Simulation summary

Calculations on monoclinic MgC2O4 in P21/c, no. 14 with r2SCAN+rVV10 yield a minimum optical vibrational frequency of 118 1/cm, a frequency of the highest optical mode at the Γ point (LO–TO splitting included) of 1781 1/cm, a total hyperbolic bandwidth of 413 1/cm and a lowest polar phonon frequency of 191 1/cm.